DFT results

perovskite-phase SrZrO₃ with 2 gallium substituted for zirconium and 1 oxygen vacancy for every 8 formula units, lowest-energy supercell configuration found, free of stress, orthorhombic Amm2, pseudocubic cell edges a ≤ b ≤ c by DFT (LDA) (remark: the same calculation in PBEsol on the r2SCAN+rVV10 structure missed its lab check; its symmetry isn't settled) -> optical permittivity along a 4.56, optical permittivity along b 4.56, optical permittivity along c 4.45
gas-phase silyl group transfer between Al(CH₃)₂Cl and Si₂Cl₆ producing Al(SiCl₃)(CH₃)₂ and SiCl₄ by ωB97X-D3(BJ) -> Al-Cl distance (reacting bond in the first reactant) 2.11 Å, Al-Cl Mayer bond order (reacting bond in the first reactant) 1.14, Hirshfeld charge on the Al in the first reactant 0.58 e, Si-Si distance (reacting bond in the second reactant) 2.31 Å, Si-Si Mayer bond order (reacting bond in the second reactant) 0.90, Hirshfeld charge on the Si at the reaction site in the second reactant 0.24 e
bare hexagonal La2O3(0001), reaction LaCl3(py)2* + 3 H* (on O) → La vacancy holding 3 H + LaCl3(py)2(g) (py = pyridine) at a top La atom (originally bonded to 6 O), 1.20 nm² cell by r2SCAN+rVV10 (remark: not checked against measurements; a state may be metastable) -> desorption energy of the etch product 3.66 eV
clean (101̄0) surface of GaN, Ti atom (bonded to 4 Cl, and to 2 N of the surface) of intact adsorbed TiCl4, surface concentration Γ = 1.01 nm⁻² by PBEsol ΔSCF on r2SCAN+rVV10 geometries (remark: not checked against measurements; partly dissociated, with a bond stretched by over 18%; less sure, as electrons probably drifted into a level that the hole pulls down; less sure for a transition metal in a compound) -> core-level Ti 2p3/2 binding-energy shift (relative to Ti bonded to 4 Cl in gaseous TiCl4) -2.84 eV
Al3Zr (I4/mmm), free-standing 1.15 nm diameter [100] nanowire, D023 structure, 24 atoms per repeat, as Al18Zr6 by DFT (r2SCAN) -> share of the bulk's bonds lost in the ideal cut (bonds of up to 3.4 Å) 26 %, share of undercoordinated atoms in the ideal cut 75 %
unsupported (1̄11) nanosheet comprising 6 cationic layers of m-Hf₀.₅Zr₀.₅O₂ (P21/c), Hf and Zr in alternate planes, bare, doped with 1 Ce for Hf per 44 Å² cell, dopants in the outermost cation layer by r2SCAN on r2SCAN+rVV10 geometries (remark: not checked against measurements) -> solution energy (taking up fluorite CeO2 and giving off monoclinic HfO2) -0.176 eV per Ce, change on doping in the vacuum-level step (face near the dopants minus far face) -0.43 eV
gallium zinc oxide (amorphous, 5 Ga per 1 Zn), Ga atom (bonded to 4 O; 3.09 Å from the defect) at an O vacancy (charge +2; the missing O was bonded to 3 Ga; nearest metals Ga at 2.2 Å, Ga at 2.4 Å, Ga at 2.5 Å, Ga at 2.5 Å and Ga at 2.8 Å) by HSE06 on r2SCAN geometries (remark: such values missed their lab check; a learned potential made the glass; includes a lasting rearrangement of the glass) -> quadrupole coupling C_Q of ⁷¹Ga 14.6 MHz
CF₄ on Ir(100) by r2SCAN+rVV10//rev-vdW-DF2 (remark: the same calculation in rev-vdW-DF2 missed its lab check on binding energies) -> harmonic free energy of adsorption at 10 Pa (200 °C) 0.80 eV, harmonic free energy of adsorption at 10 Pa (300 °C) 1.01 eV, harmonic free energy of adsorption at 10 Pa (400 °C) 1.21 eV